First-principles data

Calculations on Hf on Al's site next to Zn on Al's site in α-Al2O3 (R-3c) (charge -1, spin 1/2, about C1 symmetry, nucleus: Zn with 6 O at 1.91 to 2.25 Å, part of the defect, 2.82 Å from the atom with the most spin) with DD-PBE0 on HSE06 geometries yield a ⁶⁷Zn electric quadrupole coupling e²qQ/h of 17.9 MHz and a net spin within the atom's Voronoi cell of 0.007 electrons.

With r²SCAN molecular dynamics, we obtain for one impact of a neutral 5 eV F atom on clean (110) surface of tungsten (incidence: normal, impact parameters: 0.87 Å (first-layer W) and 0.84 Å (W, 2.1 Å deep), slab temperature: 0 K, depth origin: topmost host atom, positive downward) (remark: one trajectory, not a mean) a ΔE_pot(t = 221.1 fs) of 1.52 eV.

Calculations on vacancy-mediated migration of Ag in Ru2Al3 (I4/mmm, #139) (Al sublattice, paired with V_Al, rich limits at the elemental references or the onset of spontaneous vacancy formation, other compounds not considered) with PBEsol on r²SCAN geometries (remark: the same calculation in r2SCAN missed its lab check; an upper bound; diffusion in real samples may be far faster) yield a diffusion activation energy at the equilibrium vacancy concentration under Ru-rich conditions of 2.86 eV and a diffusion activation energy at the equilibrium vacancy concentration under Al-rich conditions of 3.98 eV.

With r²SCAN on HSE06 geometries, we obtain for an Y dopant on an Al site paired with a Zr dopant on an Al site (YAl–ZrAl) in 2H-AlN (charge 0, spin 1/2, about Cs symmetry, nucleus: Al with 4 N at 1.87 to 1.93 Å, 3.0 Å from the atom with the most spin) a quadrupole coupling constant CQ(²⁷Al) of -3.73 MHz and a net spin within the atom's Voronoi cell of 0.016 electrons.

Calculations on an In atom (bonded to 6 O; 3.33 Å from the defect) at an O vacancy (charge +2; the missing O was bonded to 4 In; nearest metals In at 2.1 Å, In at 2.3 Å, In at 2.5 Å, In at 2.6 Å and In at 3.3 Å) in amorphous indium zinc oxide with an atomic In:Zn ratio of 2:1 with LAK on r²SCAN geometries (remark: such values missed their lab check, which had only other elements; a learned potential made the glass) yield a ¹¹⁵In NMR quadrupolar coupling parameter C_Q of 206 MHz.

Calculations on the reaction Si-H + CH3OH → Si-OCH3 + H2 of one molecule with one Si-H bond in hydrogenated amorphous SiC with 42 atomic percent hydrogen (simulated as Si40C44H60) (one representative bond, length 1.48 Å, reacting Si center with 1 H and 3 C neighbors, departing H with 1 Si) with r²SCAN+rVV10 (remark: this method missed its lab check on reaction energies; the glass is a bond-switching model) yield a Gibbs free energy of reaction at 25 °C with the byproduct released to the gas phase and each gas at 1 bar of 0.16 eV, a Gibbs free energy of reaction at 400 °C with the byproduct released to the gas phase and each gas at 1 bar of 0.43 eV and a Gibbs free energy of reaction at 900 °C with the byproduct released to the gas phase and each gas at 1 bar of 0.74 eV.

With r²SCAN+rVV10, we obtain for a shorted capacitor of wurtzite Al0.67Sc0.33N (0001) between Al(111) electrodes (8 cation planes thick, ordered alloy with zigzag chains of the rarer cation, fcc Al strained to fit the film, abrupt single-domain model, polarized from bottom to top, with one N vacancy in the layer of cation plane 6 from the bottom, one per 55 Å², neutral cell, planes counted from the interface that the polarization points away from) (remark: not checked against measurements; an electrode reconstructed) a N(EF) in cation plane 7 of 0.0093 per eV per cation and a N(EF) in cation plane 8 of 0.062 per eV per cation.

Calculations on gaseous Ir(OH)4F2 with PBE0-D3(BJ)//ωB97X-D3(BJ) (remark: strong spin-orbit coupling is left out) yield a spin-state splitting ΔEDQ = E(doublet) − E(quartet) of 16.4 kJ mol⁻¹.

Calculations on vacancy-mediated migration of Fe in RhSi (Pnma, #62) (Rh-site species + V_Rh pair, cell setting b < a < c, chemical-potential range cut off by elemental precipitation or spontaneous vacancies, stability against other compounds not imposed) with r²SCAN (remark: this method missed its lab check; an upper bound; diffusion in real samples may be far faster) yield a diffusion activation energy at the equilibrium vacancy concentration under Rh-rich conditions of 5.65 eV and a diffusion activation energy at the equilibrium vacancy concentration under Si-rich conditions of 3.96 eV.

Calculations on a Ni dopant on a Si site (NiSi) in Si2CN4 (Aea2, #41) with r²SCAN with HSE06 band edges (remark: this method missed its lab check on levels) yield a ZPL (h⁺ capture at q = -2) of 2.98 eV, an E_rel (h⁺ capture at q = -2) of 0.63 eV, a mean phonon energy ħω for hole capture at q = -2 of 98 meV, a classical barrier height Eb for nonradiative h⁺ capture at q = -2 of 2.20 eV and a full width at half maximum of the emission band at room temperature for hole capture at charge -2 of 0.60 eV.

Calculations on an F atom (in F3S; bonded to S; F-S 1.73 Å; one of 2 alike) of reacted SF4 (split into CH3F3S (with CH3 from the slab, with no bond to the surface) and F (on Si)) on α-cristobalite SiO2(101) with 2.4 OSiMe3 and 2.4 OH per nm² (coverage 0.61 per nm²) with r²SCAN ΔSCF on r²SCAN+rVV10 geometries (remark: not checked against measurements; one of several forms of this termination; other products may be lower) yield a F 1s core-level shift vs. the mean of the 4 F atoms bonded to S in gas-phase SF4 of -3.94 eV, an initial-state F 1s core-level shift vs. F bonded to S in gas-phase SF4, averaged over 4 such atoms of -2.61 eV and a screening-induced part of the F 1s core-level shift relative to the average of 4 F atoms bonded to S in free SF4 molecules of -1.33 eV.

Calculations on an O atom (in C4H10AlO; bonded to C and Al) of reacted AlMe2(OiPr) (split into C4H10AlClO (with Cl from the slab, with no bond to the surface) and CH3 (on Si)) on chlorine-passivated Si(111) surface with one Cl per outermost Si atom (at a coverage of 0.87/nm²) with r²SCAN ΔSCF on r²SCAN+rVV10 geometries (remark: its lab check passed, but had no case like this; other products may be lower) yield an O 1s binding energy (referenced to the vacuum level of the adsorbate-free surface, calibrated to one measured line) of 536.33 eV.